We ran SCAN on La2Ir2Ag (space group Immm) (on the lattice of La2Ir2Cu) and found that its density of states within about 0.2 eV of the Fermi level is 0.633 states/eV per atom.